layered hexagonal phase of ZnO with a calcium cation fraction of 8.33%, constrained to stay flat, +2% biaxial strain relative to the wurtzite phase's (0001) plane, one Zn44Ca4O48 SQS cell; HSE06 on r2SCAN+rVV10 geometries (remark: not checked against measurements); energy relative to the wurtzite film 165.4 meV per formula unit
a-In-Zn-O (cation ratio In:Zn = 2:1), In atom (bonded to 5 O; 3.93 Å from the defect) at interstitial H (charge -1; as a hydroxyl; nearest metals In at 2.4 Å, In at 2.6 Å, Zn at 2.7 Å, Zn at 2.7 Å and In at 2.8 Å); HSE06 on r2SCAN geometries (remark: such values missed their lab check, which had only other elements; a learned potential made the glass; it may ionize in a larger cell; metals trap two of the electrons, and in HSE06 such forms are almost never as stable as charge +1); ¹¹⁵In C_Q 197 MHz
thermal ALD of RuAl on Al/Ru-terminated RuAl(110) from Ru(acac)2(CO)2, then Al(CH3)3, doses: 10 Pa for 2 s then 100 Pa for 10 s, with 5 s purges, acac: acetylacetonate; a mean-field microkinetic model on r2SCAN+rVV10//rev-vdW-DF2 (worse than guessing on published processes) (remark: this model missed its lab check; the model has no sink for the precursor's carbon, so any that stays limits growth; the slab's lower magnetic state isn't used; no growth of RuAl, with solid C favoured; that may be false, as this functional puts deposition too far uphill); net growth per cycle (GPC) of Al at 100 °C 0.00 atoms/nm²; net growth per cycle (GPC) of Ru at 100 °C 0.00 atoms/nm²; net growth per cycle (GPC) of Al at 200 °C 0.00 atoms/nm²; net growth per cycle (GPC) of Ru at 200 °C 0.00 atoms/nm²; net growth per cycle (GPC) of Al at 300 °C 0.0075 atoms/nm²; net growth per cycle (GPC) of Ru at 300 °C 0.00 atoms/nm²
amorphous In-Ga oxide (In:Ga = 1:2), Ga atom (bonded to 4 O; 3.70 Å from the defect) at an O vacancy holding one H (charge +1; as H on metal; the missing O was bonded to 3 Ga; nearest metals Ga at 1.7 Å, Ga at 1.9 Å, Ga at 2.2 Å, In at 3.2 Å and Ga at 3.7 Å); r²SCAN (remark: such values missed their lab check; a learned potential made the glass; includes a lasting rearrangement of the glass); nuclear quadrupole coupling constant C_Q of ⁷¹Ga -18.7 MHz; ηQ 0.29
Si2N2O (Cmc21), sinoite structure, axes c < b < a, in tension along [100], other stresses relaxed; r²SCAN; effective elastic modulus of the slowest sound wave at tensile strain ε = 20% 51.5 GPa; effective elastic modulus of the slowest sound wave at tensile strain ε = 27.5% 30.1 GPa
zinc-blende indium(III) phosphide, hydrogen interstitial neighboring a phosphorus vacancy, charge +1, spin 1/2, about Cs symmetry, nucleus: H with 2 In at 2.03 Å, part of the defect, 3.34 Å from the atom with the most spin; HSE06 (remark: this charge is never the stable one); ¹H HFC Axx (principal value of smallest magnitude) 44.6 MHz; ¹H principal hyperfine coupling constant (intermediate in magnitude) 45.1 MHz; largest-magnitude principal value of the ¹H hyperfine tensor 52.6 MHz
hydroxylated (-111) surface of monoclinic HfO2 with 2.3 terminal and 2.3 bridging OH groups per nm², Ge atom (bonded to 4 Cl, and to 2 O of the surface) of intact adsorbed GeCl4, areal coverage of 0.76 per square nanometer; r2SCAN ΔSCF on r2SCAN+rVV10 geometries (remark: not checked against measurements; a 3p hole stands in for the 3d one; at best metastable, as a reacted form is lower); XPS chemical shift of Ge 3d5/2 vs. Ge bonded to 4 Cl in GeCl4(g) -2.57 eV; Ge 3d5/2 initial-state shift vs. Ge bound to 4 Cl in GeCl4(g) -1.24 eV; screening term in ΔEB(Ge 3d5/2) relative to Ge bound to 4 Cl in GeCl4(g) -1.33 eV
otherwise H-covered InN(0001), reaction B(C2H5)3(g) + NH2* → NH(B(C2H5)2)* + C2H6(g) (exchange with a surface group; the two bonds swap partners) at a surface In atom, H on three top atoms in four, a neighbouring In bears H, 1.30 nm² cell; transition-state theory on rev-vdW-DF2//r2SCAN+rVV10 (remark: not checked against measurements; the surface rearranged as it relaxed); decadic logarithm of the kinetic constant in 1/s for an intermediate crossing the barrier at 400 °C 4.1; decadic logarithm of the kinetic constant in 1/s for an intermediate crossing the barrier at 550 °C 5.7; decadic logarithm of the kinetic constant in 1/s for an intermediate crossing the barrier at 700 °C 6.8
Ge(100)-(2×1) with two H atoms per dimer, one at each end, Hf atom (bonded to 4 Cl and H) of intact adsorbed HfCl4, areal coverage of 0.78 per square nanometer; HSE06 ΔSCF on r2SCAN+rVV10 geometries (remark: not checked against measurements; less sure, as electrons probably drifted into a level that the hole pulls down; less sure for a transition metal in a compound); XPS chemical shift of Hf 4f7/2 vs. Hf bonded to 4 Cl in HfCl4(g) -1.97 eV
MgZnO2 (Pmc2₁) with 12.5% W substitution for Zn (2.6×10²¹ cm⁻³), long-range-ordered alloy, q = 0 dopant with periodic images, r2SCAN lattice of the undoped host, site point group m, no SOC; TASK on r2SCAN geometries (remark: not checked against measurements; the host is distorted throughout the cell; another form is close in energy, and other methods may prefer it; the valence band edge is ill-defined); second-lowest majority-spin W d conduction-band level, mean energy above the VBM 7.04 eV; E_min − E_VBM of the second-lowest majority-spin W d level in the conduction band 5.14 eV; upper edge of the second-lowest majority-spin tungsten d level in the conduction band above the valence-band maximum 8.89 eV; filling of the second-lowest majority-channel W d resonance in the conduction band 0.0 %; percentage of the second-lowest majority-spin W d level in the conduction band residing on the W atom 39 %
orthorhombic antimony triselenide, gadolinium dopant on an antimony site, 4c Wyckoff site, 6 Se neighbors, mean distance 2.95 Å; HSE06 (remark: the carriers may be the host's own; 4f levels left out); transition level (2+/0) above Ev 0.34 eV; transition level (2+/0) below Ec 1.11 eV
SiH3SiHSiH3 adsorbed on the Ni/Si-terminated (111) surface of NiSi precovered with 0.6 iPr-dad per nm², 1.54 nm² cell, iPr-dad: 1,4-diisopropyl-1,4-diazabutadiene; rev-vdW-DF2; shortest adsorbate-surface Si-Si bond length 2.36 Å; r_max(Si–H), adsorbate-internal bonds 1.51 Å; intra-adsorbate Si–Si bond length 2.35 Å
amorphous 1:1:4 indium-gallium-zinc oxide, O atom (bonded to 1 In and 3 Zn at 1.92 to 2.30 Å), pristine, quenched model 5; r2SCAN with semicore states (remark: such values missed their lab check; a learned potential made the glass); C_Q(¹⁷O) -2.01 MHz
(Mg, Si)-codoped w-Al0.67Sc0.33N with Mg on 2.08% and Si on 2.08% of cation sites, zero stress, one Al30Sc16SiMgN48 special quasirandom structure (SQS); PBEsol (remark: the same calculation in r2SCAN+rVV10 missed its lab check); square of the thickness-mode electromechanical coupling factor kt 23.8 %
hydroxylated bixbyite In2O3(111) bearing 3.4 bridging OH groups per nm², reaction O-InMe2* + N2O → O-InMe(OMe)* + N2 (oxidant's insertion; following O-H* + InMe3 → O-InMe2* + CH4; the grafted In is bonded to one O and one OH of the surface), simulation cell of area 1.78 nm²; r2SCAN+rVV10; saddle-point distance R(In···O) of the bond formed in the reaction 2.26 Å; saddle-point distance R(C···O) of the bond formed in the reaction 2.27 Å; TS bond length of the scissile In-C bond 2.38 Å; TS bond length of the scissile O-N bond 1.49 Å; lower bound on the imaginary barrier frequency ω‡ 720 cm⁻¹
zinc-blende silicon carbide, manganese dopant on a silicon site, 3C polytype, charge +1, spin 1, about Td symmetry, nucleus: Si with 4 C at 1.88 to 1.91 Å, 3.1 Å from the atom with the most spin, mean of 12 alike; HSE06 (remark: may be spin-contaminated; the isotropic part lacks core polarization); isotropic hyperfine constant a(²⁹Si) -15.2 MHz; anisotropic ²⁹Si hyperfine constant b (A∥ = a + 2b) -1.12 MHz